Formula & Symmetry & Theory & Remark & Highest zone-center phonon [cm-1] \\
\hline
NbCu2Al & Fm-3m & DFT (PBEsol) & without LO-TO splitting & 271 \\